Computed values

Crystal  Symmetry  System  Theory  Remark  Result
MgNiIn5  P4/mmm  neutral Ni vacancy, 28-atom cell  PBEsol  -  density of states N(E) averaged over approximately EF ± 0.4 eV 0.431 states/eV per atom
tetragonal CaAu6Si2 (calcium gold silicide)  P4/mmm, no. 123  Pt(Au) (14-fold site), site fraction 1/24  r2SCAN  -  density of states N(E) averaged over approximately EF ± 0.4 eV 0.260 states/eV per atom
tetragonal SnTeS  P4_2mc, no. 105  -  LDA  doubtful: it relaxed to a cell whose proportions differ from the given one's by over 8%  density of states N(E) averaged over approximately EF ± 0.4 eV 0.317 states/eV per atom; mixing enthalpy with respect to P42/nmc SnS2 and P42/nmc SnTe2 57.80 meV/atom
InGa2  Fd-3m  Sn substituting for Ga, 1 in 16  optB88-vdW  doubtful  density of states N(E) averaged over approximately EF ± 0.4 eV 0.437 states/eV per atom
rock-salt ZrC  Fm-3m, no. 225  Ir(Zr), site fraction 1/16  SG4  -  density of states N(E) averaged over approximately EF ± 0.4 eV 0.282 states/eV per atom
orthorhombic Zr2CoPd3Ge3 (zirconium cobalt palladium germanide)  Amm2, no. 38  -  rSCAN  -  density of states N(E) averaged over approximately EF ± 0.4 eV 0.611 states/eV per atom
tetragonal W2B (tungsten boride)  I4/mcm, no. 140  -  WC  -  density of states N(E) averaged over approximately EF ± 0.4 eV 0.542 states/eV per atom
rhombohedral In3Te4 (indium telluride)  R-3m, no. 166  I(Te) (3-fold site), site fraction 1/16  HSE06+D3(BJ)  -  density of states N(E) averaged over approximately EF ± 0.4 eV 0.197 states/eV per atom
trigonal TiPtS3Te  P3m1, no. 156  As(S) (site 3 of 3), 8.33% As doping  rev-vdW-DF2  -  density of states N(E) averaged over approximately EF ± 0.4 eV 0.502 states/eV per atom
Ti4SiN2  Cmcm  C substituting for N, 1 in 12  HSE06  -  density of states N(E) averaged over approximately EF ± 0.4 eV 0.364 states/eV per atom
hexagonal Y2AuCuSi2 (yttrium gold copper silicide)  P-6m2, no. 187  neutral V(Si) (next to 3 Au), supercell of 24 atoms  PBEsol  -  density of states N(E) averaged over approximately EF ± 0.4 eV 0.504 states/eV per atom
tetragonal Hf2NbGe2 (hafnium niobium germanide)  P4/mbm, no. 127  -  LAK  -  density of states N(E) averaged over approximately EF ± 0.4 eV 0.419 states/eV per atom
tetragonal HfTiIr2Co2Zn2  P-4m2, no. 115  neutral Zn(Hf), supercell of 32 atoms  HSE06  doubtful: the average over energy may be far from the value at the Fermi level itself, and can even change the other way  density of states N(E) averaged over approximately EF ± 0.4 eV 0.175 states/eV per atom
Fe4RuCoAl6  Cmmm  -  r2SCAN+rVV10  -  density of states N(E) averaged over approximately EF ± 0.4 eV 0.501 states/eV per atom; spin polarization near the Fermi level -34.30 %; maximum spin magnetic moment on a single atom 2.305 μB
monoclinic ordered Sn0.5Ge0.5  Cm, no. 8  As(Ge) (next to 2 Ge and 2 Sn), site fraction 1/18  r2SCAN  -  density of states N(E) averaged over approximately EF ± 0.4 eV 0.119 states/eV per atom
cubic Zr6AgIn intermetallic  Pm-3, no. 200  Ga(In), site fraction 1/4  r2SCAN  -  density of states N(E) averaged over approximately EF ± 0.4 eV 0.925 states/eV per atom
rhombohedral Ti8C5 (titanium carbide)  R-3m, no. 166  -  HSE06  -  density of states N(E) averaged over approximately EF ± 0.4 eV 0.339 states/eV per atom
hexagonal Ti3Fe3AsP2  P-62m, no. 189  -  r2SCAN  -  density of states N(E) averaged over approximately EF ± 0.4 eV 0.651 states/eV per atom; mixing enthalpy with respect to P-62m TiFeP and P-62m TiFeAs 10.10 meV/atom
SrAg3Al2  Cmcm  -  r2SCAN+SOC  -  density of states N(E) averaged over approximately EF ± 0.4 eV 0.364 states/eV per atom
C15 TaV2  Fd-3m, no. 227  -  optB88-vdW  -  density of states N(E) averaged over approximately EF ± 0.4 eV 1.328 states/eV per atom
orthorhombic Ca2CuO3 (calcium copper oxide)  Immm, no. 71  -  BEEF-vdW  -  density of states N(E) averaged over approximately EF ± 0.4 eV 0.132 states/eV per atom
hexagonal CoFe intermetallic  P-6m2, no. 187  Ti(Fe), site fraction 1/18  PBEsol  doubtful: it relaxed to a cell whose proportions differ from the given one's by over 8%  density of states N(E) averaged over approximately EF ± 0.4 eV 1.531 states/eV per atom; spin polarization near the Fermi level 14.31 %; M_tot per cell 18.86 μB; maximum spin magnetic moment on a single atom 1.812 μB
trigonal Ir2Al3 intermetallic  P-3m1, no. 164  neutral Al(i), supercell of 45 atoms  r2SCAN  -  density of states N(E) averaged over approximately EF ± 0.4 eV 0.446 states/eV per atom
Hf2MoPt  Fm-3m  Ag substituting for Pt, 1 in 8  PBEsol  -  density of states N(E) averaged over approximately EF ± 0.4 eV 0.457 states/eV per atom
epsilon-Fe2N-type W2C  -  Na(W), site fraction 1/18  HSE06  -  density of states N(E) averaged over approximately EF ± 0.4 eV 0.354 states/eV per atom
tetragonal Nb3Rh intermetallic  P4/mmm, no. 123  -  PBEsol  -  density of states N(E) averaged over approximately EF ± 0.4 eV 0.892 states/eV per atom
Sr2CaRuO6  P21/c  -  LDA  -  density of states N(E) averaged over approximately EF ± 0.4 eV 0.489 states/eV per atom; spin polarization near the Fermi level 35.15 %; maximum spin magnetic moment on a single atom 0.966 μB
monoclinic Ti2Ta2Ge3Si5  C2, no. 5  As(Si) (next to 4 Ge, 5 Si, 3 Ta and 2 Ti), site fraction 1/10  HSE06  -  density of states N(E) averaged over approximately EF ± 0.4 eV 0.274 states/eV per atom
orthorhombic RhPtAl2 intermetallic  Cmmm, no. 65  neutral V(Rh), supercell of 32 atoms  r2SCAN  -  density of states N(E) averaged over approximately EF ± 0.4 eV 0.307 states/eV per atom
orthorhombic Cu2GeSe3  -  -  optB86b-vdW  -  density of states N(E) averaged over approximately EF ± 0.4 eV 0.201 states/eV per atom
orthorhombic Ni2InSn intermetallic  Pmm2, no. 25  neutral V(In) (next to 2 In, 6 Ni and 1 Sn), supercell of 24 atoms  MS1  -  density of states N(E) averaged over approximately EF ± 0.4 eV 0.523 states/eV per atom
trigonal ZrTaNb4N6 (zirconium tantalum niobium nitride)  P3m1, no. 156  neutral V(Nb) (site 3 of 4), supercell of 48 atoms  PBEsol  -  density of states N(E) averaged over approximately EF ± 0.4 eV 0.293 states/eV per atom